DFT results

formula  space group  system  method  remark  result
amorphous InGaZnO<sub>4</sub> generated with a cooling rate of 3 K/ps  -  O atom (bonded to 1 In, 1 Ga and 2 Zn; 2.87 Å from the defect) at an O vacancy holding one H (charge +1; as H on metal; the missing O was bonded to 2 Ga and 2 Zn; nearest metals Zn at 1.6 Å, Zn at 2.2 Å, Ga at 2.3 Å, Ga at 2.6 Å and Ga at 3.5 Å)  LAK on r2SCAN geometries  such values missed their lab check; a learned potential made the glass  ¹⁷O QCC (C_Q) -2.80 MHz
H-free amorphous silicon oxycarbide with 9 at.% C (Si<sub>42</sub>C<sub>10</sub>O<sub>64</sub> model)  -  reaction Si-O + HCl → Si-Cl + H-O of one molecule with one Si-O bond, attack on Si bonded to 3 O and 1 C, cleaving one 1.65 Å bond to O that bridges 2 Si at 92°, site chosen for low TS energy  r2SCAN+rVV10  this method missed its lab check on reaction energies; the glass is a bond-switching model  ΔE<sub>r</sub> with respect to the isolated gas molecule and the empty glass host (exothermic if < 0) -0.38 eV
fragmentation of gaseous SnHBr<sub>3</sub>⁺ to SnHBr<sub>2</sub>⁺ and a neutral Br atom  -  -  ωB97M-V//ωB97X-D3(BJ)  not checked against measurements  dissociation energy at 0 K 0.93 eV
InAs (F-43m) at a substitutional Be doping level of 5.6×10²⁰ cm⁻³ (In-site dopant fraction x = 3.12%)  -  regular array of uncharged dopant atoms, r2SCAN+rVV10-optimized cell of the undoped host, spin-orbit effects omitted  LAK on r2SCAN geometries  not checked against measurements  ratio of doped to pristine band group velocity at the Fermi level, with supercell folding corrected for 0.97; spectral weight of the unfolded band at the Fermi surface 98 %; Be contribution to the band at the Fermi level 0.4 %; site-projected band weight at the Fermi surface (replaced atom, before doping) 0.8 %
a-HfO<sub>2</sub> between two TiN(001) contacts (5.2 extra O/nm²)  -  N atom (bonded to 6 Ti at 2.11 to 2.14 Å; 3.5 Å from the defect's centre; 4.3 Å into the electrode from the electrode's outer plane) at interstitial H (3.2 Å into the electrode from the electrode's outer plane) in a stack  DFT (r2SCAN)  one small model of the interface; the stack has a lower, rebuilt form  topological (Bader) charge of N in the ground state -1.84 e
porous OSG (SiCOH) with CH3/Si = 2/3 (Si<sub>27</sub>C<sub>18</sub>O<sub>45</sub>H<sub>54</sub> cell)  -  reaction Si-CH3 + NH3 → Si-NH2 + CH4 of one molecule with one Si-CH3 bond, typical-bond average, N = 3  PBE0-D3(BJ) on r2SCAN+rVV10 geometries  barely checked against measurements; the glass is a bond-switching model; probably about 0.2 eV too low, to judge by coupled cluster on molecules  reaction barrier measured from the free molecule and the empty glass 2.23 eV; energy barrier relative to the most stable pre-reaction complex at the bond 2.56 eV
Sr-doped tetragonal (P42/nmc) ZrO<sub>2</sub> with Sr on 3.12% of cation sites and compensating vacancies on 1.56% of O sites  -  Zr<sub>31</sub>SrO<sub>63</sub> SQS supercell, one configuration, matched to the polar phase's (111) plane at -1% biaxial strain, own lowest-energy orientation  r2SCAN+rVV10  -  volume per cation site 33.71 Å3; half the trace of the in-plane stress tensor (tensile positive) -1.0 GPa
C  Fd-3m  Cl on C's site, charge -1, 2 unpaired electrons, no free-carrier scattering, 1e20 defects/cm³  HSE06 (partly with r2SCAN force constants) + T-matrix and Boltzmann transport  the same calculation in r2SCAN missed its lab check on dopants that give free carriers; leaves out scattering by the defect's spin or reorientation; from a small supercell, whose images affect the defect strongly  mode-averaged phonon-defect scattering rate at 4 THz with only the interatomic force constants (IFCs) perturbed 0.43 ns⁻¹; mode-averaged phonon-defect scattering rate at 6 THz with only the interatomic force constants (IFCs) perturbed 2.5 ns⁻¹; mode-averaged phonon-defect scattering rate at 8 THz with only the interatomic force constants (IFCs) perturbed 10 ns⁻¹; mode-averaged phonon-defect scattering rate at 12 THz with only the interatomic force constants (IFCs) perturbed 150 ns⁻¹; mode-averaged phonon-defect scattering rate at 16 THz with only the interatomic force constants (IFCs) perturbed 190 ns⁻¹; mode-averaged phonon-defect scattering rate at 24 THz with only the interatomic force constants (IFCs) perturbed 140 ns⁻¹
gaseous AsH2(NEtMe)⁺  -  doublet, cation of: (ethylmethylamino)arsine  ωB97X-D3(BJ)  the ion is at best metastable  r(As-H) (center to ligand) 1.514 angstrom; r(As-N) 1.877 angstrom; angle H-As-H 97 °; H–As–N valence angle 94 °
aqueous-phase deprotonation reaction [Fe(C<sub>4</sub>H<sub>5</sub>O<sub>6</sub>)(H<sub>2</sub>O)<sub>4</sub>]²⁺ → [Fe(C<sub>4</sub>H<sub>4</sub>O<sub>6</sub>)(H<sub>2</sub>O)<sub>4</sub>]⁺ + H⁺  -  ligand, in any protonation state: L-tartrate  PBE0-D3(BJ)/SMD//B3LYP-D4 with 12 explicit outer waters  the same calculation in ωB97M-V/SMD missed its lab check; the method's mean absolute error on like measurements is 2.2 log units  −log₁₀ K<sub>a</sub> (T = 25 °C) 0.9
rutile-type TiO<sub>2</sub> with 2 substitutional B on the Ti sublattice and 1 vacancy on the O sublattice per 16-formula-unit cell  -  lowest-energy arrangement identified, zero stress, space group P1, ideal rutile cell setting with a ≤ b  DFT (LDA)  not checked against measurements  cell length a 4.545 angstrom; cell length b 4.566 angstrom; lattice parameter c 2.898 angstrom; volume per f.u. 30.07 Å3; max(abs(α − 90°), abs(β − 90°), abs(γ − 90°)) 0.1 °
alpha-quartz O<sub>2</sub>Si  -  (v<sub>O</sub> + As<sub>Si</sub>) complex, charge 0, spin 1/2, about C1 symmetry, nucleus: O with 1 Si at 1.60 Å and 1 As at 1.78 Å, 4.56 Å from the atom with the most spin  r2SCAN on HSE06 geometries  -  electric quadrupole interaction constant eQV_zz/h of O-17 -6.46 MHz; ∫(ρ↑ − ρ↓) dV over the atom's Voronoi cell 0.078 electrons
adsorbed TaNF<sub>4</sub> on ε-TaN(10-11) (N termination)  -  -  optB88-vdW//rev-vdW-DF2  the same calculation in rev-vdW-DF2 missed its lab check  ΔE<sub>form</sub> (ref. Ta(s), HF(g), NH<sub>3</sub>(g), H<sub>2</sub>(g)) -9.03 eV
the reaction CHOH* → COH* + H* on Al/Ni-terminated NiAl(110)  -  -  rev-vdW-DF2  not checked against measurements  reaction energy for separately adsorbed reactants and products -0.02 eV
Mg at the Σ17 (410)[001] symmetric tilt grain boundary in fcc Cu  -  GB solute coverage = 1.26 atoms nm⁻²  DFT-PBEsol  the same calculation in r2SCAN missed its lab check  segregation energy at the most stable site, relative to the most stable site in bulk Cu (negative = bound) -1.03 eV
the reaction cyclo[C(O)CCHCH2CCHCHCH2]* → cyclo[CCCH2CHCHCCH2CH]* + O* on Rh(211)  -  -  r2SCAN+rVV10//rev-vdW-DF2  the same calculation in rev-vdW-DF2 missed its lab check; the slab's lower magnetic state isn't used  activation barrier relative to the adsorbed reactant 0.83 eV
[TeO<sub>2</sub>F<sub>3</sub>(OH)]²⁻ in aqueous solution  -  six-coordinate octahedral, total spin 0  ωB97M-V/SMD//B3LYP-D4 with 12 explicit outer waters  -  Σq_IAO(outer H2O) -0.49 e
electron-impact ion-pair formation from gas-phase CF<sub>3</sub>OH yielding CF<sub>3</sub>⁺ and OH⁻  -  parent molecule: trifluoromethanol  PBE0-D3(BJ)//ωB97X-D3(BJ)  not checked against measurements  thermochemical threshold at 0 K 12.22 eV
an O vacancy near the interface of Al2O3 on GaN(0001)  -  0.8 Å into the amorphous Al2O3 from interface 1, the Ga face, (0001), of GaN against Al2O3, total charge 0, reaction: the O vacancy + H2 → 2 H on its cations  r2SCAN + transition-state theory with a kT/h prefactor  one path at one site in one model; not checked against measurements  base-10 logarithm of the zero-point-corrected forward rate in s⁻¹ at 125 °C -1.7; base-10 logarithm of the zero-point-corrected forward rate in s⁻¹ at 400 °C 4.5; log10 of the ZPE-corrected reverse rate constant in s⁻¹ at 125 °C -13.2; log10 of the ZPE-corrected reverse rate constant in s⁻¹ at 400 °C -2.3
gaseous AlEtCl  -  name: chloro(ethyl)aluminium  ωB97M-V//ωB97X-D3(BJ)  -  ΔE<sub>relax</sub> (cation, neutral geometry → cation geometry) -0.82 eV; negative-ion energy change on relaxing from the neutral's geometry -0.41 eV
silicon–chlorine bond hydrolysis in SiCl<sub>2</sub>(OH)-Cl by liquid water  -  neat H₂O, associative path, 3 added explicit H₂O  ωB97M-V/SMD//B3LYP-D4  this method missed its lab check  largest free energy barrier at 25 °C measured from the reactants or any preceding minimum 33.8 kJ/mol; per-bond log10 TST rate (rate in s⁻¹) in water alone at T = 25 °C 6.9
HCl(a) → Cl(a) + H(a) on the Si-terminated (111) face of the C54 polymorph of TiSi<sub>2</sub>  -  -  rev-vdW-DF2  this method missed its lab check  activation barrier relative to the adsorbed reactant 0.09 eV; E<sub>TS</sub> − E(gas-phase reactant) -0.14 eV
α-Al<sub>2</sub>O<sub>3</sub>  -  (v<sub>O</sub> + Si<sub>Al</sub>) complex, in the q = -1 charge state  DFT (r2SCAN)  -  ⟨q<sub>Bader</sub>⟩ over 2 O atoms at 2.0 Å from the defect centre -1.67 e; Bader charge of one Al atom 2.3 Å from the defect center 2.44 e; ⟨q<sub>Bader</sub>⟩ over 2 O atoms at 2.5 Å from the defect centre -1.64 e; Bader charge of one Al atom 2.5 Å from the defect center 2.37 e; Bader charge of one Al atom 2.8 Å from the defect center 2.49 e; Bader charge of one O atom 2.9 Å from the defect center -1.70 e
rocksalt GaN co-doped with 2.08% Mg on the cation sublattice and 2.08% O on the anion sublattice  -  no applied stress, one SQS realization with cell contents Ga<sub>47</sub>MgN<sub>47</sub>O  DFT-PBEsol  not checked against measurements  a-axis lattice parameter 4.222 angstrom